Simulation summary

FO7RuTa2 (space group Cmmm) was studied in DFT (r2SCAN), where its separation of the two highest valence bands in the VBM spin channel equals 0.00 eV.
Within r²SCAN+U, Tl2Cu2NiF6 (thallium copper nickel fluoride) (space group C2/m) is found to have a separation of the two highest valence bands in the VBM spin channel of 0.00 eV.